Simulation summary

TiPdCu2 in Pmmn was studied in DFT (r2SCAN), where its shortest Cu–Cu distance equals 2.57 angstrom and its minimum titanium–palladium bond distance d_min equals 2.60 angstrom.

Within DFT (r2SCAN), Ru2ZnSi in Fm-3m is found to have a Bader volume averaged over Ru sites of 15.4 Å^3, a Bader volume averaged over Zn sites of 9.5 Å^3 and a Bader volume averaged over Si sites of 10.6 Å^3.

LaCuAlGe2 in I-4m2 was studied in DFT (r2SCAN), where its electronic DOS at the Fermi energy equals 0.39 per eV per atom.

Li8Mn2Pd2O11 in P1 was studied in r2SCAN+U, where its distance to the convex hull equals 64 meV atom⁻¹ and its D_calc equals 4.47 g/cc.

Within DFT (r2SCAN), Ni8GeSi7 in P-1 is found to have a nickel 3d occupation number per atom of 8.9, an occupied Ni 3d band center relative to the Fermi level of -3.02 eV, a germanium 4s occupation number per atom of 1.5, an occupied Ge 4s band center relative to the Fermi level of -9.49 eV, a germanium 4p occupation number per atom of 2.9 and an occupied Ge 4p band center relative to the Fermi level of -4.67 eV.

Within DFT (r2SCAN), CrAl3 in I4/mmm is found to have an intraband plasma frequency of 4.36 eV, an rms electron group velocity at E_F of 6.46 ×10⁵ m/s, a product of resistivity and mean free path of 17.2 ×10⁻¹⁶ Ω m², a minimum unscreened plasma frequency of 3.18 eV, a largest principal value of ω_p of 4.85 eV and a product of resistivity and electron mean free path along the most favourable axis of 14.1 ×10⁻¹⁶ Ω m².

CeMoO4Cl in P2_1/c was studied in r2SCAN+U, where its electric field gradient (EFG) V_zz at molybdenum nuclei equals 9.29 ×10²¹ V/m², its EFG asymmetry parameter η at the Mo site equals 0.13, its Mo quadrupolar coupling constant C_Q (absolute value) equals 4.94 MHz, its Mo NQR frequency ν_NQR (highest line) equals 1.48 MHz, its electric field gradient (EFG) V_zz at chlorine nuclei equals -3.37 ×10²¹ V/m² and its EFG asymmetry parameter η at the Cl site equals 0.73.

Within DFT (r2SCAN), Ba2CuTaS6 in P-3m1 is found to have a minimum copper–sulfur bond distance d_min of 2.42 angstrom, a minimum tantalum–sulfur bond distance d_min of 2.44 angstrom and a minimum barium–sulfur bond distance d_min of 3.37 angstrom.